First-principles data

SrS3 in P-421m / r²SCAN+D4 / hole eff. mass (directional harmonic avg.): 1.280 m₀